DFT results

1. tetragonal SrRbClI$_2$ (No. 123), P = 4 GPa: MACE-MPA-0+D3(BJ) (machine-learned potential) volume 38.7 Å³/atom